DFT results

We ran transition-state theory on rev-vdW-DF2//r2SCAN+rVV10 on the reaction O-H* + HfCp(OMe)3 → O-Hf(C5H5)(OMe)2* + MeOH (HfCp(OMe)3 = (cyclopentadienyl)trimethoxohafnium) at a full inhibitor layer of butanethiol (bound by BuSH + OH* → C4H9S* + H2O; 3.3 per nm²), less one molecule per cell, on amorphous HfO2 with 6.7 OH per nm² (1.19 nm² cell, gas at 10 Pa) (remark: not checked against measurements; one patch of a glass that a learned potential made; with estimated vibrations) and found that its common logarithm of the net per-site reaction rate in s⁻¹ at 150 °C, competition from other reactions ignored is 2.9, its common logarithm of the net per-site reaction rate in s⁻¹ at 250 °C, competition from other reactions ignored is 1.5 and its common logarithm of the net per-site reaction rate in s⁻¹ at 350 °C, competition from other reactions ignored is 0.4.